Relaxed structures from a DFT study of interstitial Mn at the perfect 60° dislocation in Si (Fd-3m)

They can include metastable forms and reference structures, such as a clean host or a free molecule. Learned potentials proposed many of the starting structures, and made any amorphous part.

The defect in the dipole's cell (MnSi576, charge +1, net moment 4 μB), relaxed in r2SCAN:
577
Lattice="18.2425 -18.9558 -1.0481 21.6862 18.9558 0.6063 0 0 15.3992" pbc="T T T"
Si 23.806 -0.402 -0.185
Si 25.948 0.447 -0.182
Si 17.614 -2.76 -0.063
Si 19.831 -16.201 0.009
Si 22.114 -15.405 0.021
Si 20.037 -6.721 0.049
Si 22.246 -5.926 0.047
Si 15.467 -3.597 0.005
Si 22.071 -3.562 -0.036
Si 24.272 -2.739 -0.01
Si 15.527 -15.401 0.066
Si 15.653 -13.059 0.135
Si 22.271 -13.038 0.07
Si 24.542 -12.278 0.11
Si 17.855 -12.238 0.087
Si 17.89 -9.883 0.105
Si 24.577 -9.887 0.106
Si 20.099 -9.083 0.08
Si 13.494 -6.834 0.144
Si 26.802 -6.677 0.118
Si 15.634 -5.95 0.085
Si 28.824 -3.392 0.087
Si 11.296 -3.182 0.141
Si 13.537 -9.152 0.174
Si 26.829 -9.093 0.165
Si 29.044 -5.802 0.169
Si 11.338 -9.882 0.342
Si 10.892 -0.933 0.329
Si 31.846 -2.517 0.399
Si 9.125 -6.146 0.48
Si 38.815 -0.424 0.514
Si 32.4 -0.233 0.471
Si 34.632 0.477 0.518
Si 6.912 -6.789 0.602
Si 9.142 -3.859 0.586
Si 35.003 2.791 0.736
Si 4.995 -2.749 0.754
Si 30.792 3.842 0.911
Si 33.026 6.768 0.882
Si 5.441 -0.413 0.967
Si 7.714 0.31 1.036
Si 1.162 0.411 0.974
Si 30.81 6.129 1.003
Si 8.403 2.621 1.132
Si 28.596 9.86 1.139
Si 29.075 0.87 1.175
Si 28.647 3.127 1.336
Si 10.841 3.292 1.34
Si 10.84 5.747 1.295
Si 26.443 6.796 1.326
Si 13.085 9.066 1.314
Si 26.401 9.119 1.301
Si 24.305 13.063 1.348
Si 17.673 5.915 1.432
Si 24.294 5.933 1.392
Si 13.092 6.639 1.358
Si 19.885 6.71 1.43
Si 19.836 9.073 1.401
Si 15.342 9.865 1.374
Si 22.048 9.876 1.375
Si 22.099 12.235 1.395
Si 15.396 12.261 1.376
Si 17.672 13.023 1.414
Si 24.465 15.415 1.417
Si 15.617 2.728 1.494
Si 22.302 2.748 1.54
Si 17.825 3.549 1.514
Si 24.453 3.581 1.474
Si 17.854 15.39 1.47
Si 20.137 16.19 1.478
Si 13.97 -0.456 1.673
Si 20.527 -0.412 1.725
Si 16.107 0.391 1.662
Si 22.704 0.406 1.734
Si 27.173 -0.296 1.759
Si 18.772 -15.397 1.948
Si 18.738 -3.568 1.88
Si 14.369 -2.807 1.925
Si 20.918 -2.76 1.87
Si 16.538 -16.232 1.973
Si 18.933 -13.037 2.003
Si 21.17 -12.238 1.997
Si 21.213 -9.871 2.006
Si 16.793 -9.096 2.037
Si 23.449 -9.084 2.022
Si 16.73 -6.743 2.011
Si 23.402 -6.705 1.985
Si 18.913 -5.928 1.967
Si 25.634 -5.89 2.024
Si 12.36 -3.909 2.045
Si 25.49 -3.507 1.953
Si 27.712 -2.615 2.011
Si 14.582 -12.257 2.069
Si 14.61 -9.922 2.096
Si 27.967 -9.92 2.109
Si 30.214 -6.609 2.131
Si 12.432 -6.192 2.121
Si 32.513 -5.88 2.242
Si 10.235 -9.165 2.305
Si 32.698 -3.499 2.347
Si 31.217 0.712 2.27
Si 10.227 -6.865 2.365
Si 35.03 -2.754 2.365
Si 8.124 -2.953 2.545
Si 35.538 -0.42 2.451
Si 37.802 0.385 2.463
Si 5.865 -5.968 2.55
Si 5.939 -3.641 2.648
Si 33.971 3.625 2.677
Si 10.845 -0.9 2.774
Si 31.767 2.942 2.77
Si 34.061 5.952 2.779
Si 2.202 -0.401 2.9
Si 4.488 0.404 2.937
Si 8.568 -0.671 2.957
Si 4.959 2.741 2.994
Si 29.715 6.825 2.978
Si 29.697 9.128 3.036
Si 7.303 3.465 3.059
Si 7.419 5.856 3.092
Si 27.553 6.033 3.235
Si 9.707 6.6 3.196
Si 11.956 9.909 3.216
Si 25.311 9.924 3.22
Si 12.147 2.627 3.321
Si 14.283 5.881 3.305
Si 16.518 6.695 3.344
Si 23.189 6.726 3.316
Si 16.481 9.076 3.309
Si 23.137 9.079 3.293
Si 18.721 9.861 3.325
Si 18.777 12.229 3.337
Si 25.347 12.252 3.256
Si 21.018 13.028 3.331
Si 25.552 2.794 3.416
Si 14.392 3.498 3.383
Si 21.169 3.559 3.446
Si 27.646 3.705 3.364
Si 21.004 5.917 3.361
Si 21.203 15.388 3.393
Si 23.445 16.217 3.372
Si 12.685 0.307 3.501
Si 18.986 2.751 3.46
Si 17.213 -0.421 3.629
Si 19.376 0.404 3.621
Si 23.912 -0.392 3.681
Si 26.08 0.487 3.686
Si 22.08 -3.556 3.817
Si 17.623 -2.765 3.795
Si 24.288 -2.741 3.845
Si 19.834 -16.196 3.862
Si 15.478 -15.427 3.904
Si 22.113 -15.394 3.872
Si 22.274 -13.028 3.92
Si 17.844 -12.25 3.936
Si 20.096 -9.085 3.929
Si 20.039 -6.721 3.896
Si 15.634 -5.955 3.941
Si 22.249 -5.923 3.896
Si 15.478 -3.601 3.851
Si 11.218 -3 3.853
Si 15.634 -13.074 3.974
Si 24.546 -12.266 3.958
Si 17.885 -9.89 3.955
Si 24.588 -9.873 3.955
Si 26.843 -9.075 4.014
Si 13.508 -6.872 4.049
Si 26.828 -6.65 3.968
Si 29.079 -5.76 4.03
Si 29.071 -3.314 3.968
Si 13.542 -9.182 4.054
Si 11.336 -9.902 4.198
Si 31.504 -2.63 4.205
Si 32.087 -0.302 4.215
Si 9.134 -6.099 4.318
Si 34.427 0.417 4.331
Si 6.922 -6.761 4.444
Si 9.134 -3.8 4.409
Si 38.829 -0.429 4.374
Si 5.02 -2.751 4.622
Si 34.937 2.741 4.567
Si 33.016 6.746 4.739
Si 1.152 0.418 4.821
Si 30.805 3.785 4.774
Si 5.543 -0.426 4.859
Si 30.804 6.083 4.864
Si 7.885 0.288 4.975
Si 8.436 2.626 4.993
Si 28.599 9.886 4.984
Si 10.846 5.751 5.149
Si 26.426 6.847 5.125
Si 26.396 9.159 5.123
Si 10.857 3.3 5.199
Si 24.294 5.942 5.237
Si 13.095 6.642 5.209
Si 13.085 9.069 5.163
Si 15.342 9.865 5.225
Si 22.049 9.876 5.226
Si 22.1 12.236 5.247
Si 15.391 12.258 5.226
Si 24.312 13.056 5.209
Si 15.606 2.729 5.341
Si 28.721 2.976 5.319
Si 24.442 3.588 5.327
Si 17.67 5.913 5.284
Si 19.884 6.708 5.283
Si 19.836 9.073 5.252
Si 17.669 13.019 5.264
Si 17.863 15.384 5.327
Si 24.48 15.412 5.282
Si 20.14 16.186 5.331
Si 22.295 2.755 5.383
Si 17.82 3.545 5.364
Si 13.837 -0.501 5.495
Si 16.002 0.38 5.495
Si 22.704 0.412 5.548
Si 20.54 -0.412 5.556
Si 18.744 -3.571 5.734
Si 20.924 -2.76 5.72
Si 27.241 -0.319 5.675
Si 16.517 -16.231 5.813
Si 18.759 -15.401 5.795
Si 21.167 -12.24 5.847
Si 23.406 -6.705 5.834
Si 18.92 -5.929 5.817
Si 12.285 -3.74 5.807
Si 25.526 -3.509 5.79
Si 14.368 -2.809 5.761
Si 27.775 -2.638 5.848
Si 18.927 -13.041 5.852
Si 14.596 -12.274 5.923
Si 21.212 -9.872 5.855
Si 16.797 -9.095 5.887
Si 23.451 -9.085 5.872
Si 16.738 -6.741 5.862
Si 12.382 -6.064 5.937
Si 25.64 -5.89 5.872
Si 14.627 -9.949 5.955
Si 27.971 -9.913 5.959
Si 30.224 -6.608 5.983
Si 10.237 -9.145 6.145
Si 32.514 -5.867 6.092
Si 32.643 -3.477 6.135
Si 10.217 -6.843 6.205
Si 34.994 -2.752 6.192
Si 31.376 0.657 6.224
Si 35.478 -0.417 6.251
Si 37.766 0.387 6.288
Si 5.883 -5.964 6.407
Si 8.188 -2.953 6.418
Si 29.095 0.875 6.397
Si 5.987 -3.633 6.511
Si 34.005 3.626 6.536
Si 31.819 2.937 6.636
Si 34.076 5.952 6.631
Si 2.183 -0.397 6.731
Si 4.449 0.416 6.747
Si 4.959 2.748 6.836
Si 29.708 6.846 6.815
Si 8.773 -0.728 6.914
Si 7.304 3.481 6.9
Si 7.419 5.868 6.937
Si 29.7 9.146 6.877
Si 9.708 6.608 7.045
Si 27.573 3.887 7.126
Si 27.503 6.169 7.054
Si 23.142 9.082 7.143
Si 11.959 9.912 7.069
Si 25.328 9.901 7.084
Si 25.365 12.239 7.114
Si 12.15 2.596 7.18
Si 14.389 3.488 7.236
Si 14.279 5.875 7.157
Si 21.011 5.916 7.212
Si 16.513 6.692 7.195
Si 23.196 6.73 7.166
Si 16.477 9.073 7.16
Si 18.717 9.858 7.176
Si 18.771 12.226 7.187
Si 21.012 13.024 7.181
Si 21.194 15.383 7.244
Si 23.43 16.22 7.217
Si 18.988 2.751 7.309
Si 25.557 2.796 7.25
Si 21.173 3.557 7.297
Si 17.21 -0.416 7.442
Si 12.749 0.281 7.425
Si 19.385 0.404 7.449
Si 23.813 -0.4 7.514
Si 25.951 0.447 7.499
Si 17.607 -2.76 7.633
Si 19.831 -16.201 7.708
Si 22.115 -15.402 7.721
Si 20.039 -6.722 7.748
Si 22.25 -5.924 7.745
Si 15.462 -3.597 7.704
Si 22.091 -3.56 7.661
Si 24.301 -2.737 7.678
Si 15.49 -15.43 7.765
Si 15.639 -13.08 7.834
Si 22.275 -13.033 7.769
Si 24.548 -12.269 7.81
Si 17.844 -12.249 7.787
Si 17.886 -9.89 7.805
Si 24.59 -9.874 7.806
Si 20.097 -9.085 7.78
Si 13.493 -6.834 7.843
Si 26.835 -6.646 7.818
Si 15.633 -5.95 7.784
Si 29.086 -3.301 7.836
Si 11.296 -3.181 7.84
Si 13.537 -9.151 7.873
Si 26.846 -9.072 7.865
Si 29.087 -5.753 7.883
Si 11.338 -9.881 8.041
Si 10.893 -0.933 8.03
Si 31.531 -2.625 8.056
Si 32.239 -0.323 8.143
Si 9.126 -6.144 8.181
Si 38.809 -0.425 8.211
Si 34.514 0.401 8.215
Si 6.913 -6.789 8.303
Si 9.142 -3.858 8.286
Si 34.958 2.735 8.426
Si 5.001 -2.75 8.453
Si 30.796 3.84 8.594
Si 33.025 6.77 8.578
Si 5.446 -0.413 8.666
Si 7.717 0.31 8.736
Si 1.159 0.411 8.672
Si 30.812 6.125 8.7
Si 29.043 0.911 8.842
Si 8.405 2.621 8.831
Si 28.596 9.861 8.84
Si 28.641 3.158 9.029
Si 10.842 3.293 9.04
Si 10.841 5.747 8.994
Si 26.438 6.808 9.034
Si 13.084 9.067 9.014
Si 26.399 9.127 9.007
Si 24.307 13.06 9.047
Si 17.673 5.916 9.132
Si 24.292 5.937 9.091
Si 13.092 6.64 9.059
Si 19.885 6.71 9.129
Si 19.836 9.073 9.099
Si 15.34 9.868 9.076
Si 22.048 9.874 9.074
Si 22.099 12.233 9.094
Si 15.389 12.264 9.074
Si 17.665 13.023 9.114
Si 24.472 15.412 9.115
Si 15.617 2.728 9.193
Si 22.301 2.75 9.238
Si 17.824 3.55 9.213
Si 24.451 3.586 9.166
Si 17.834 15.391 9.165
Si 20.125 16.189 9.178
Si 13.97 -0.456 9.373
Si 20.524 -0.41 9.421
Si 27.173 -0.283 9.448
Si 16.107 0.391 9.36
Si 22.7 0.409 9.426
Si 18.766 -15.398 9.644
Si 18.731 -3.57 9.571
Si 25.523 -3.498 9.638
Si 14.367 -2.807 9.625
Si 20.909 -2.76 9.553
Si 16.53 -16.234 9.668
Si 18.931 -13.037 9.7
Si 21.169 -12.237 9.695
Si 21.215 -9.87 9.704
Si 16.79 -9.098 9.734
Si 23.452 -9.08 9.72
Si 16.728 -6.746 9.709
Si 23.408 -6.7 9.681
Si 18.91 -5.929 9.663
Si 25.643 -5.882 9.717
Si 12.358 -3.91 9.745
Si 27.765 -2.594 9.689
Si 14.577 -12.262 9.766
Si 14.607 -9.926 9.794
Si 27.97 -9.919 9.808
Si 30.221 -6.612 9.834
Si 12.431 -6.192 9.821
Si 10.233 -9.166 10.004
Si 32.513 -5.879 9.953
Si 32.64 -3.493 9.984
Si 31.168 0.712 9.958
Si 10.226 -6.866 10.066
Si 34.997 -2.754 10.056
Si 35.517 -0.426 10.133
Si 8.126 -2.953 10.246
Si 37.787 0.384 10.154
Si 5.865 -5.968 10.251
Si 5.941 -3.641 10.348
Si 33.965 3.617 10.366
Si 10.846 -0.9 10.475
Si 31.763 2.931 10.456
Si 34.057 5.946 10.473
Si 2.207 -0.401 10.594
Si 4.491 0.404 10.634
Si 8.57 -0.671 10.657
Si 4.961 2.742 10.692
Si 29.715 6.819 10.675
Si 29.696 9.124 10.737
Si 7.305 3.466 10.758
Si 7.421 5.857 10.791
Si 27.552 6.036 10.942
Si 9.708 6.601 10.896
Si 11.958 9.907 10.921
Si 25.31 9.926 10.926
Si 12.147 2.626 11.021
Si 14.284 5.881 11.004
Si 16.517 6.696 11.045
Si 23.188 6.726 11.017
Si 16.481 9.077 11.01
Si 23.136 9.079 10.993
Si 18.721 9.86 11.024
Si 18.776 12.227 11.034
Si 25.347 12.253 10.959
Si 21.019 13.026 11.029
Si 25.546 2.803 11.11
Si 14.393 3.497 11.082
Si 21.168 3.559 11.144
Si 27.645 3.705 11.062
Si 21.003 5.917 11.061
Si 21.21 15.386 11.081
Si 23.45 16.217 11.066
Si 12.686 0.307 11.202
Si 18.985 2.75 11.159
Si 17.212 -0.422 11.327
Si 19.374 0.403 11.319
Si 23.901 -0.388 11.376
Si 26.067 0.497 11.367
Si 15.477 -3.603 11.549
Si 22.058 -3.56 11.495
Si 17.622 -2.766 11.491
Si 24.258 -2.741 11.502
Si 19.835 -16.195 11.556
Si 15.481 -15.425 11.601
Si 22.114 -15.393 11.568
Si 22.275 -13.028 11.617
Si 17.843 -12.25 11.634
Si 20.094 -9.087 11.626
Si 20.034 -6.723 11.592
Si 15.632 -5.958 11.64
Si 22.244 -5.925 11.588
Si 11.219 -3.001 11.555
Si 15.634 -13.072 11.671
Si 24.547 -12.266 11.656
Si 17.884 -9.891 11.652
Si 24.587 -9.873 11.653
Si 26.844 -9.075 11.713
Si 13.506 -6.876 11.748
Si 26.824 -6.65 11.665
Si 29.08 -5.765 11.735
Si 29.028 -3.312 11.688
Si 13.538 -9.187 11.752
Si 11.332 -9.911 11.896
Si 31.531 -2.62 11.92
Si 32.093 -0.276 11.898
Si 9.134 -6.1 12.018
Si 34.444 0.425 12.028
Si 6.922 -6.762 12.144
Si 9.134 -3.801 12.111
Si 38.834 -0.429 12.058
Si 5.021 -2.75 12.32
Si 34.938 2.749 12.259
Si 33.011 6.735 12.435
Si 1.156 0.419 12.512
Si 30.804 3.764 12.463
Si 5.543 -0.425 12.557
Si 30.796 6.07 12.564
Si 7.885 0.289 12.674
Si 8.436 2.626 12.692
Si 28.599 9.885 12.684
Si 10.847 5.75 12.848
Si 26.427 6.843 12.831
Si 26.396 9.157 12.828
Si 10.857 3.3 12.899
Si 24.293 5.942 12.938
Si 13.096 6.64 12.909
Si 13.087 9.065 12.864
Si 15.343 9.866 12.928
Si 22.049 9.875 12.926
Si 22.101 12.236 12.946
Si 15.394 12.261 12.93
Si 24.311 13.058 12.909
Si 15.606 2.727 13.041
Si 28.727 2.935 13.006
Si 24.439 3.588 13.026
Si 17.67 5.911 12.983
Si 19.883 6.707 12.983
Si 19.836 9.072 12.951
Si 17.673 13.018 12.963
Si 17.877 15.382 12.998
Si 24.48 15.413 12.98
Si 20.151 16.186 13.014
Si 22.292 2.755 13.083
Si 17.821 3.543 13.064
Si 13.838 -0.502 13.196
Si 16.003 0.378 13.196
Si 22.699 0.413 13.248
Si 20.537 -0.412 13.255
Si 18.742 -3.572 13.43
Si 20.921 -2.76 13.412
Si 27.197 -0.324 13.366
Si 16.528 -16.224 13.508
Si 18.767 -15.399 13.491
Si 18.929 -13.039 13.55
Si 21.167 -12.243 13.545
Si 23.388 -6.717 13.53
Si 18.92 -5.93 13.515
Si 12.287 -3.742 13.508
Si 25.4 -3.54 13.46
Si 14.371 -2.811 13.462
Si 27.602 -2.67 13.498
Si 14.596 -12.275 13.622
Si 21.207 -9.876 13.553
Si 16.797 -9.096 13.585
Si 23.443 -9.094 13.569
Si 16.737 -6.742 13.56
Si 12.382 -6.067 13.637
Si 25.619 -5.912 13.566
Si 14.625 -9.95 13.654
Si 27.97 -9.914 13.658
Si 30.226 -6.608 13.682
Si 10.237 -9.151 13.844
Si 32.52 -5.859 13.799
Si 32.744 -3.467 13.825
Si 10.217 -6.847 13.904
Si 35.066 -2.739 13.875
Si 35.516 -0.4 13.942
Si 31.427 0.667 13.933
Si 37.794 0.393 13.979
Si 5.882 -5.963 14.106
Si 8.187 -2.953 14.119
Si 29.103 0.813 14.141
Si 5.985 -3.632 14.211
Mn 30.153 -1.804 14.204
Si 34.014 3.626 14.237
Si 31.814 2.966 14.347
Si 34.072 5.953 14.33
Si 2.181 -0.396 14.427
Si 4.448 0.416 14.445
Si 4.958 2.748 14.534
Si 29.707 6.839 14.515
Si 8.771 -0.728 14.614
Si 7.303 3.48 14.599
Si 7.418 5.867 14.636
Si 29.699 9.141 14.575
Si 27.511 6.139 14.748
Si 9.708 6.607 14.744
Si 27.585 3.846 14.824
Si 23.142 9.082 14.844
Si 11.962 9.91 14.768
Si 25.327 9.903 14.784
Si 25.364 12.241 14.814
Si 12.15 2.595 14.879
Si 14.389 3.487 14.936
Si 14.28 5.873 14.857
Si 21.011 5.916 14.912
Si 16.514 6.69 14.895
Si 23.196 6.729 14.868
Si 16.479 9.07 14.859
Si 18.718 9.858 14.875
Si 18.775 12.225 14.886
Si 21.014 13.025 14.88
Si 21.194 15.384 14.937
Si 23.429 16.222 14.913
Si 18.988 2.75 15.01
Si 25.55 2.792 14.951
Si 21.173 3.556 14.999
Si 17.211 -0.418 15.144
Si 12.749 0.28 15.124
Si 19.386 0.402 15.152
